DFT results

formula	space group	case	theory	remark	result	expt.
Pt-Cu compound Pt7Cu2	P-31m	neutral Va_Pt (next to 6 Cu and 6 Pt), 27-atom supercell	PBEsol	-	density of states within about 0.4 eV of the Fermi energy 1.103 states/eV per atom	-
V-Cr-Ru compound V6CrRu5	Immm	-	r2SCAN	-	density of states within about 0.4 eV of the Fermi energy 1.106 states/eV per atom; Hill shear modulus 110.5 GPa; aggregate Young's modulus Y (VRH) 291.6 GPa; Poisson's ratio (Voigt–Reuss–Hill average) 0.319; polycrystalline P-wave velocity 6.759 km/s; polycrystalline transverse sound velocity 3.482 km/s	-
rhodium silver fluoride RhAg2F8	C2/m	-	PBEsol+DMFT	-	maximum PM-phase persistent d-shell moment 0.862 Bohr magnetons; max. instantaneous d moment 1.394 Bohr magnetons; quasi-particle mass in units of the bare band mass 1.339	-
In-Sn-Bi compound In5Sn2Bi5	C2/m	Ge_Bi (12-fold site), 1/15 substitution	PET-OMAD-S (machine-learned potential)	-	energy of substitution 0.52 eV	-
La2AgBi	P4/mmm	Cd substituting for Ag, 1 in 8	AM05	doubtful: it includes the strain energy of another functional's geometry	energy of substitution -0.22 eV	-
In6Te4Se3S	P1	-	PBEsol	-	density of states within about 0.4 eV of the Fermi energy 0.242 states/eV per atom	-
strontium hafnium zirconium nitride SrHfZr2N4	R3m	Pb_Zr (site 2 of 2), 1/8 substitution	vdW-DF3-opt1	doubtful: it includes the strain energy of another functional's geometry	energy of substitution 6.77 eV	-
alpha-Co	P6_3/mmc	(0001) slab, thickness t = 6.0 Å	PBEsol	-	WF 5.15 eV	work function = 5.2 eV (single crystal, (0001) face, angle-resolved photoemission)
Cr-Al compound CrAl3	-	(0001)-oriented slab, with a thickness of about 9 Å	r2SCAN	-	computed band gap E_g 0.00 eV	-
francium tin iodide Fr2SnI4	I4/mmm	-	HISS+SOC	-	effective mass of electrons 0.15 m_e	-
Nb2AgF12	-	Br substituting for F (site 3 of 6) in a sheet, 1 in 24	SevenNet-l3i5 (machine-learned potential)	-	energy of substitution 1.83 eV	-
Hf4C3N	P4/mmm	-	PBEsol	without LO-TO splitting	maximum zone-center phonon frequency (no LO-TO splitting) 617 cm-1	-